Calculated properties

* ZnGaInO4 in R3m, rhombohedral: DFT-PBEsol V/N 11.7 Å^3/atom
* Cs3Cu2I in P4/mmm, on the lattice of Cs3Au2I: DFT (LDA) (remark: doubtful: this method may have relaxed the cell to another structure than the given one) isotropic shear modulus μ (Hill approximation) 8.34 GPa, Young's modulus E in the Hill approximation 21.54 GPa, stiffness matrix element C11 28.09 GPa, stiffness matrix element C12 16.28 GPa, stiffness matrix element C13 7.60 GPa, stiffness matrix element C33 35.38 GPa
* CoNi3PtGe in P3m1: MACE-MPA-0 (machine-learned potential) V/N 12.3 Å^3/atom
* C2Cl4N3P in Cmcm, -2% uniaxial strain along [001]: rVV10 hole effective mass m_h* harmonically averaged over directions 1.714 mₑ, E_strain 1.025 meV/atom, uniaxial stress (+ tensile, − compressive) -0.931 GPa
* PdRb2F3I in Amm2, orthorhombic: SevenNet-l3i5 (machine-learned potential) V/N 24.9 Å^3/atom
* ScSb3Se4Te2 in Cm, monoclinic, under uniaxial strain of -3% in the [010] direction, other dimensions fixed: r²SCAN+rVV10 hole effective mass m_h* harmonically averaged over directions 0.468 mₑ
* HgMgSi2P4 in I-4, tetragonal: DFT-PBEsol formation energy -0.27 eV/atom
* Ni7Ta in Fm-3m, cubic, +1.5% axial strain in the [110] direction: SevenNet-0 (machine-learned potential) E_strain 1.266 meV/atom, uniaxial stress (+ tensile, − compressive) 2.254 GPa